Simulation summary

crystal, space group, system, functional, remark, result
tetragonal ordered GaP0.8As0.2(1 0 0) surface, I-4m2, thickness t = 5.8 Å, PBEsol, -, surface energy 0.89 J/m2
monoclinic Ge5Ni4Pt4Si3, Cm, "neutral platinum-on-germanium antisite defect (Pt(Ge)) (site 1 of 4), pure-element reservoirs, 32-atom supercell", PET-OMAD-S (machine-learned potential), -, formation energy 0.86 eV
orthorhombic Co6Ge3MnV2, Immm, -, r2SCAN+rVV10, -, net magnetic moment 0.92 μB/atom
RbSrCl2Br, P4/mbm, "(101) surface, 7.0 Å film", PBEsol, "doubtful: the cells may differ in a second way, such as a distortion that only some of them made, so their differences needn't come from the stated change", ionization energy 5.93 eV
trigonal AlIn2N3, P3m1, "neutral indium vacancy defect (Vac(In)) (site 3 of 4), supercell of 36 atoms", r2SCAN, doubtful, largest spin moment on one atom 0.508 μB
SrAuP, P63/mmc, "(11-20) surface, 8.6 Å film", LAK, doubtful: it includes the strain energy of another functional's geometry, surface energy 0.71 J/m2
orthorhombic Ba3Mn2S6, Fmmm, "potassium at the barium position (K(Ba)) (8-fold site), sublattice concentration 1/9", HSE06, -, net spin moment of the cell 23.8 μB; largest spin moment on one atom 3.892 μB
tetragonal Fe2GaSi, P4/mmm, "aluminum at the iron position (Al(Fe)), sublattice concentration 1/16", BEEF-vdW, doubtful, net spin moment of the cell 0.002 μB
trigonal BaLaSi2Zn2(11-20) surface, P-3m1, thickness t = 4.2 Å, PBEsol, -, calculated band gap 0.00 eV
tetragonal Au4Cu, I4/mmm, -, PBEsol, -, bulk modulus 174 GPa
trigonal As2Se6Sn3, P-3, "neutral selenium vacancy defect (Vac(Se)), pure-element reservoirs, 33-atom supercell", r2SCAN, -, formation energy 0.73 eV
Al5P4Sb, Cm, "(010) surface, 7.9 Å film", HSE12s, -, calculated smallest direct gap 1.867 eV
tetragonal CaGePRh2, I4mm, -, PBEsol, -, formation energy -0.96 eV/atom
monoclinic Cd3Hg2Te6Zn, Pm, "neutral native tellurium interstitial (Te(i)), supercell of 24 atoms", HSE12s, "doubtful: the cell, or its vacuum, may be too small for this result", calculated gap between filled and empty levels 0.000 eV
monoclinic S7Sc5, C2/m, -, LDA, -, density of states within about 0.4 eV of the Fermi level 0.260 states/eV per atom
tetragonal BiFe2Pd9, P4/mmm, "silver at the palladium position (Ag(Pd)) (site 4 of 4), sublattice concentration 1/18", PBEsol, -, density of states within about 0.4 eV of the Fermi level 0.863 states/eV per atom; spin polarisation near the Fermi level -44.08 %; net spin moment of the cell 17.5 μB; largest spin moment on one atom 3.385 μB
L21 AlCo2Fe, -, -, PBEsol+DMFT, -, largest lasting moment of a d shell in the paramagnet 2.565 μB; largest instantaneous moment of a d shell 2.777 μB
ScPdNiGa, F-43m, "neutral Ni-on-Pd antisite, 32-atom cell", r2SCAN, -, mean outward shift of the defect site's first shell of neighbours -0.065 Å; largest shift of a host atom 0.078 Å
tetragonal AsSc2(1 0 1) surface, P4/nmm, thickness t = 13.9 Å, PBEsol, -, work function 3.01 eV
rhombohedral BaNi4O8, R-3m, -, LDA, -, density of states within about 0.4 eV of the Fermi level 0.722 states/eV per atom; spin polarisation near the Fermi level 42.14 %; largest spin moment on one atom 0.654 μB
cubic BiCeNi, F-43m, -, PBEsol+SOC, -, "density of states within about 0.4 eV of the Fermi level 2.382 states/eV per atom; largest spin moment on one atom 0.669 μB; largest orbital moment on one atom, in size 0.617 μB"
orthorhombic Co3Fe2Mn2(1 0 0) surface, Imm2, thickness t = 3.6 Å, PBEsol, doubtful, surface energy 3.12 J/m2
monoclinic MoReSe6Ta, Cm, -, BEEF-vdW, -, volume 22.7 Å³/atom
monoclinic O7Ti2V2(0 1 0) surface, C2/m, thickness t = 4.3 Å, PBEsol, -, work function 4.13 eV